First-principles data

Compound; Case; Theory; Remark; Result
GaN (wurtzite), Be content 25% and Zr content 25% of cation sites; zero external stress, random alloy modelled by one Ga24Be12Zr12N48 SQS, no domain walls; PBEsol; not checked against measurements; "elastic tensor component C11 253 GPa; elastic tensor component C12 131 GPa; elastic tensor component C13 115 GPa; elastic tensor component C33 246 GPa; elastic tensor component C44 80 GPa"
Pca2₁ HfO2 with 3.12% Y on cation sites and 1.56% H on anion sites; no applied stress, random alloy modelled by one Hf31YO63H SQS, single-domain, axis convention: 1 the longest axis, 3 parallel to P on the fluorite-referenced branch; LDA; not checked against measurements; "elastic tensor component C11 422 GPa; elastic tensor component C22 412 GPa; elastic tensor component C33 398 GPa; elastic tensor component C23 139 GPa; elastic tensor component C13 134 GPa; elastic tensor component C12 170 GPa"
Sc-doped wurtzite ZnO with Sc on 12.5% of cation sites and charge-compensating vacancies on 6.25% of cation sites; zero external stress, random alloy modelled by one Zn39Sc6O48 SQS, no domain walls; r²SCAN; not checked against measurements; "elastic tensor component C11 175 GPa; elastic tensor component C12 109 GPa; elastic tensor component C13 91 GPa; elastic tensor component C33 147 GPa; elastic tensor component C44 36 GPa"
GaN (wurtzite), Zn content 25% and Ge content 25% of cation sites; zero external stress, random alloy modelled by one Ga24Zn12Ge12N48 SQS, no domain walls; PBEsol; not checked against measurements; "elastic tensor component C11 315 GPa; elastic tensor component C12 122 GPa; elastic tensor component C13 92 GPa; elastic tensor component C33 357 GPa; elastic tensor component C44 83 GPa"
polar orthorhombic (Pca21) Hf0.5Zr0.5O2 with Ga on 3.12% of the cation sites, Sc on 3.12% of the cation sites and compensating vacancies on 1.56% of the O sites; stress-free, one quasi-random Hf15Zr15GaScO63 cell, single domain, axis 1 the long one and 3 along the polarization as counted from fluorite; PBEsol; not checked against measurements; "elastic tensor component C11 353 GPa; elastic tensor component C22 377 GPa; elastic tensor component C33 377 GPa; elastic tensor component C23 128 GPa; elastic tensor component C13 111 GPa; elastic tensor component C12 142 GPa"